{"compound": "iridium monoboride (IrB)", "space_group": "No. 187", "system": "Cl_B, substituted fraction x = 1/18", "method": "PET-OMat-S (machine-learned potential)", "substitutional energy [eV]": 3.5}
{"compound": "Co5B2P", "space_group": "No. 69", "system": "Ru_Co (4-fold site), substituted fraction x = 1/20", "method": "hybrid DFT (HSE06)", "remark": "doubtful: it includes the strain energy of another functional's geometry", "substitutional energy [eV]": 0.5}
{"compound": "Hf2GaN", "space_group": "R-3m", "system": "Ta substituting for Hf, 1 in 14", "method": "DFT (PBEsol)", "substitutional energy [eV]": 1.0}
{"compound": "NbTa2Si2", "space_group": "No. 127", "system": "W_Nb, substituted fraction x = 1/6", "method": "DFT (PBEsol)", "substitutional energy [eV]": 0.8}
{"compound": "Sn3ZrS5Te3", "space_group": "No. 156", "system": "As_S (site 1 of 5), substituted fraction x = 1/15", "method": "r²SCAN+D3(BJ)", "substitutional energy [eV]": 1.1}
{"compound": "Ni3Pt4TiSi8", "space_group": "No. 6", "system": "Ru_Pt (site 2 of 4), substituted fraction x = 1/8", "method": "hybrid DFT (HSE06)", "remark": "doubtful: it includes the strain energy of another functional's geometry", "substitutional energy [eV]": 0.1}
{"compound": "cesium iodate (CsIO3)", "space_group": "No. 31", "system": "S_O (5-fold site), substituted fraction x = 1/18", "method": "SevenNet-l3i5 (machine-learned potential)", "substitutional energy [eV]": 2.0}
{"compound": "MnNa2GeO4", "space_group": "No. 7", "system": "Fe_Mn, substituted fraction x = 1/4", "method": "hybrid DFT (HSE06)", "substitutional energy [eV]": 0.8}
{"compound": "NbSi2", "space_group": "P3112", "system": "W substituting for Nb, 1 in 9", "method": "DFT (PBEsol)", "substitutional energy [eV]": 0.8}
{"compound": "ordered Mg0.2Zn0.8", "space_group": "No. 12", "system": "Ga_Zn (site 1 of 2), substituted fraction x = 1/24", "method": "MACE-MPA-0 (machine-learned potential)", "substitutional energy [eV]": 0.0}
{"compound": "hexagonal La2O3", "space_group": "P-3m1", "system": "Eu substituting for La, 1 in 18", "method": "MACE-MPA-0 (machine-learned potential)", "substitutional energy [eV]": 1.5}
{"compound": "Fe5Al8", "space_group": "I-43m", "system": "Ni substituting for Fe (12-fold site), 1 in 10", "method": "MACE-MPA-0 (machine-learned potential)", "substitutional energy [eV]": -0.4}
{"compound": "MgY3O", "space_group": "R-3m", "system": "Pb substituting for Mg, 1 in 7", "method": "r²SCAN+SOC", "remark": "doubtful: it includes the strain energy of another functional's geometry", "substitutional energy [eV]": -1.4}
{"compound": "In5CoHf", "space_group": "No. 123", "system": "Cd_In (12-fold site), substituted fraction x = 1/20", "method": "DFT (r2SCAN)", "substitutional energy [eV]": -0.2}
{"compound": "orthorhombic CuSrO2", "system": "Pd_Cu, substituted fraction x = 1/8", "method": "AM05", "remark": "doubtful: it includes the strain energy of another functional's geometry", "substitutional energy [eV]": 0.4}
{"compound": "FeLaCN", "space_group": "No. 129", "system": "Co_Fe, substituted fraction x = 1/8", "method": "r²SCAN+rVV10", "remark": "doubtful: the cells may be in different spin or electronic states, so their differences needn't come from the stated change", "substitutional energy [eV]": -0.6}